When a neutral Sb interstitial in BaTaSbO6 (P312) (27-atom cell) is calculated with PBEsol (remark: doubtful: the moment doesn't fit the electron count, so bands are partly filled on this k-mesh), the net spin moment of the cell is 0.780 μB and the largest spin moment on one atom is 0.174 μB.